{"compound": "GaPSr(100) surface", "space_group": "Pnma, orthorhombic", "system": "slab thickness = 10.8 Å", "method": "GGA-PBEsol", "remark": "doubtful", "work function [eV]": 3.70}
{"compound": "IrCo4", "space_group": "I4/mmm", "system": "(101) surface, 7.6 Å film", "method": "r²SCAN", "work function [eV]": 4.55}